[Bi(NH₃)₃(H₂O)₅]³⁺ in aqueous solution, distorted dodecahedral, singlet by ωB97M-V/SMD//B3LYP-D4 with no outer waters => lowest Wiberg bond order from Bi to ammonia 0.42, highest Wiberg bond order from Bi to ammonia 0.44, lowest Wiberg bond order from Bi to water 0.10, highest Wiberg bond order from Bi to water 0.17